Simulation summary

With r2SCAN+rVV10, we obtain for Tl2TiO3 [Pnma] a density of 7.50 g/cm³, an energy above competing phases of -33 meV/atom and a cohesive energy of 5.12 eV/atom.

Calculations on monoclinic CuTiO3 [P21/c] with r2SCAN+U yield an energy of formation of -2.24 eV per atom.